compound	symmetry	case	theory	remark	result
ScRhPtIn(100) surface	I4̄m2	8.5-Å-thick slab	PBEsol	-	mean density of states in a window of roughly ±0.2 eV centred on EF 0.441 states/eV per atom
ScTiIrNi	F-43m	(110) surface, 8.8 Å film	rMS-RPBEl	doubtful: it includes the strain energy of another functional's geometry	surface energy 1.47 J m⁻²
Fe6In2Sn3Pb	Imm2	-	HSE06	not the ground state	calculated electronic band gap 0.00 eV
CdZn₄Se₄Te(010) surface	Imm2	6.2-Å-thick slab	r2SCAN	-	calculated electronic band gap 1.50 eV